Computed values

crystal, space group, method, mean interband ε2 from 800 to 2500 nm
Ta2NiPd6, "P4_2/mnm, #136", r2SCAN, 39
Hf4Co2AsP, Pm, r2SCAN, 30
SrCaZn2Bi4, "I4mm, #107", r²SCAN+rVV10, 9.9
Sc3AlC3, "Pmma, #51", r2SCAN, 22
Sc2Ir3Ga, "P6_3/mmc, #194", r2SCAN, 49
SrCoGa6, "P4/mmm, #123", r2SCAN, 39
Pt5Zn, C2/m, r2SCAN, 61
La5BiS4, "C2/m, #12", r²SCAN+rVV10, 12
ScZn12, I4/mmm, r2SCAN, 44
LaRuAl5, P4/mmm, r2SCAN, 27
Zr5TaRh6, "C2/m, #12", r2SCAN, 32
Pd5Cu4Ga, "P4/mmm, #123", r2SCAN, 37
ScAgAu4, C2/m, r2SCAN, 32
Ba2Zn4AlSi3, "P-4m2, #115", r2SCAN, 19
Ca4MgSn3, "I4/mcm, #140", r2SCAN, 8.2
D022 HfAl3, -, r2SCAN, 15
Rh5IrPt2, "I4/mmm, #139", r2SCAN, 84
Ca2HfPt4Ge3, "P-4m2, #115", r2SCAN, 28
V3Rh3Ir2, Immm, r2SCAN, 58
Ni2IrSi, Fmmm, r2SCAN, 44
NbRuPd, Cmcm, r2SCAN, 34
Rh2InSi2, "I4/mmm, #139", r2SCAN, 21
RuRh2PtGa4, "R-3m, #166", r2SCAN, 26
Zr3Pd4P4, "Immm, #71", r2SCAN, 34
ScRu4Ga3, "Pmmm, #47", r2SCAN, 36
Sc5ZrRu4, "P4/mmm, #123", r2SCAN, 30
Hf2B3, "Cmcm, #63", r2SCAN, 23
Hf3Cu4Ge4, Immm, r2SCAN, 26
La2Au3Al6, "P-62m, #189", r2SCAN, 34
PaSc2Fe2, Immm, r2SCAN, 37
Y2RhGe3, "Pmm2, #25", r2SCAN, 31
CaCu2Sn2, "C2/m, #12", r2SCAN, 16